Computed values

Task: estimate the MS0 result for a free-standing 2D crystal of HfSeTe in C2/m, no. 12 (1-layer-thick film) (remark: doubtful: the gap is so narrow that the bands may be crossed or inverted).
Answer: calculated minimum direct energy gap 0.306 eV

Task: estimate the HISS+SOC result for the (001) facet of LuNbO4 (lutetium niobate) in C2/m, no. 12 (thickness t = 6.7 Å).
Answer: calculated minimum direct energy gap 6.259 eV

Q: What does r²SCAN give for the (001) facet of AlCsSe2 in C2/c, no. 15 (thickness t = 11.1 Å)?
A: The calculated minimum direct energy gap is 3.042 eV.

Task: estimate the r2SCAN+rVV10 result for a sheet of 2H-WTe2 in P63/mmc (3 layers).
Answer: calculated minimum direct energy gap 1.091 eV

Q: What does LDA give for a free-standing 2D crystal of SnGeSeTe in Pm, no. 6 (1-layer-thick film)?
A: The calculated minimum direct energy gap is 0.551 eV.

Q: What does HSEsol give for the (110) facet of Bi3CuO6 in P2/m, no. 10 (thickness t = 9.5 Å)?
A: The calculated minimum direct energy gap is 1.342 eV.

Q: What does HSE06 give for a free-standing 2D crystal of SnGeSe2 in P21/c, no. 14 (1-layer-thick film)?
A: The calculated minimum direct energy gap is 1.948 eV.

Q: What does r²SCAN give for the (010) facet of ZnCdMg2Se4 in Cm, no. 8 (thickness t = 4.2 Å)?
A: The calculated minimum direct energy gap is 3.189 eV.

Q: What does HSE06 give for the (010) facet of Ta3O7F in Cmmm, no. 65 (thickness t = 10.7 Å)?
A: The calculated minimum direct energy gap is 4.133 eV.

Q: What does HISS give for Hg2Mg3Se5 in I-4m2, no. 119?
A: The calculated minimum direct energy gap is 1.753 eV and the hole effective mass (harmonic mean over directions) is 0.458 m_e.

Task: estimate the PBEsol result for the (11-20) surface of LiN3 in R-3m (6.5 Å film).
Answer: calculated minimum direct energy gap 4.031 eV

Task: estimate the r2SCAN+D3(BJ) result for a free-standing 2D crystal of SnGeSe4 in P2/m, no. 10 (number of layers: 2).
Answer: calculated minimum direct energy gap 0.635 eV

Task: estimate the vdW-DF2 result for a free-standing 2D crystal of PtHf2Se3Te3 in Cm, no. 8 (1-layer-thick film) (remark: doubtful: the cells may differ in a second way, such as a distortion that only some of them made, so their differences needn't come from the stated change).
Answer: calculated minimum direct energy gap 0.424 eV

Experimentally, Cu2O (Pn-3m) has a band gap of 2.2 eV (0 K).
Q: What does HISS give for cuprite (cuprous oxide)?
A: The calculated minimum direct energy gap is 2.853 eV.

Task: estimate the HSE06 result for the (110) facet of Zn2PAt in I-42d, no. 122 (thickness t = 4.2 Å).
Answer: calculated minimum direct energy gap 3.158 eV

Q: What does HSE06 give for the (111) facet of antifluorite dimagnesium carbide (thickness t = 15.7 Å)?
A: The calculated minimum direct energy gap is 1.454 eV.

Q: What does GW (G0W0 from r2SCAN) give for CsGaBr4 (cesium tetrabromogallate) in Pnma, no. 62?
A: The calculated minimum direct energy gap is 6.365 eV.

Task: estimate the N12 result for BiGa2SbO8 in Cmmm, no. 65 (remark: doubtful: the gap is so narrow that the bands may be crossed or inverted).
Answer: calculated minimum direct energy gap 0.091 eV

Q: What does r²SCAN give for Li2NaSb in Fm-3m, no. 225?
A: The calculated minimum direct energy gap is 2.412 eV.

Task: estimate the vdW-DF3-opt1 result for a sheet of Hf3S2Se3Te in Cm (2 layers) (remark: doubtful: the gap is so narrow that the bands may be crossed or inverted).
Answer: calculated minimum direct energy gap 0.303 eV

Task: estimate the HSE06 result for the (100) surface of BaSO4 in Pnma (8.8 Å film).
Answer: calculated minimum direct energy gap 6.230 eV

Q: What does GW (G0W0 from r2SCAN) give for CaBi2F8 in I4/mmm?
A: The calculated minimum direct energy gap is 6.307 eV.

Q: What does HSE06 give for the (001) facet of HfCdF6 in Fm-3m, no. 225 (thickness t = 12.6 Å)?
A: The calculated minimum direct energy gap is 7.421 eV.

In the lab, bulk BaCrO4 (Pnma) shows a band gap of 2.6 eV.
Task: estimate the HSE12 result for the (110) facet of BaCrO4 (barium chromate) in I41/amd, no. 141 (thickness t = 8.3 Å).
Answer: calculated minimum direct energy gap 4.469 eV

Q: What does PBEsol give for the (11-20) facet of BeLiAs in P63mc, no. 186 (thickness t = 9.6 Å)?
A: The calculated minimum direct energy gap is 0.804 eV.

Task: estimate the HSE06 result for the (10-10) facet of Ge2Si in P-3m1, no. 164 (slab thickness 3.4 Å, H-passivated).
Answer: calculated minimum direct energy gap 3.078 eV

Task: estimate the r²SCAN result for a thin film exposing the (100) face of ZnSrAsF (around 8 Å in thickness).
Answer: calculated minimum direct energy gap 1.469 eV

Task: estimate the HSE12 result for NbGaF6 in Fm-3m.
Answer: calculated minimum direct energy gap 4.417 eV

Task: estimate the HSEsol result for Ga5N2P3 in Imm2.
Answer: calculated minimum direct energy gap 0.854 eV

Task: estimate the HSEsol result for a (100) film of RbCaSb (about 11 Å thick, with Ba for the outermost Ca).
Answer: calculated minimum direct energy gap 1.442 eV

Task: estimate the r²SCAN result for the (11-20) surface of Ca3SeC3 in P-6m2 (4.0 Å film).
Answer: calculated minimum direct energy gap 1.242 eV

Q: What does HISS+SOC give for the (001) facet of HfBaSe3 in Cmcm, no. 63 (thickness t = 10.4 Å)?
A: The calculated minimum direct energy gap is 2.405 eV.